Computed values

- YRu2GeP (I4mm): MGGAC average DOS within approximately ±0.4 eV of the Fermi level 0.352 states/eV per atom
- Mg-Pt-Ag compound Mg2Pt9Ag (#123): vdW-DF-C09 average DOS within approximately ±0.4 eV of the Fermi level 0.793 states/eV per atom